Simulation summary

Ga replacing As near the interface between pseudomorphic In₀.₅Ga₀.₅As and the InP(001) substrate, 3.8 Å into In₀.₅Ga₀.₅As from interface no. 1, site having 2 Ga and 2 In atoms as bonding partners
functional: HSE06
remark: one site in one model; this method missed its lab check
isotropic Ga-69 hyperfine coupling of the atom with the most spin (charge state +1): -58.6 MHz

interstitial hydrogen near the interfaces of Si₃N₄ with the two polar faces of GaN, interface 2: Si₃N₄ on the (0001̄) N-terminated face of GaN, site 2.5 Å into the GaN, bonded to 1 N at q = +1, to 2 Ga at q = -1
functional: HSE06
remark: one site in one model; the H stays a proton, with its electrons on the stack's own atoms; this method missed its lab check
isotropic Ga-69 hyperfine coupling of the atom with the most spin (charge state 0): 2450.6 MHz

(V_N + F) near the interface of GaN(0001) with overlying Al₂SiO₅, Al₂SiO₅/GaN interface 1, gallium-polar (0001) orientation of the GaN, 1.5 Å into the GaN
functional: HSE06
remark: one site in one model; this method missed its lab check
isotropic Ga-69 hyperfine coupling of the atom with the most spin (charge state +1): 788.9 MHz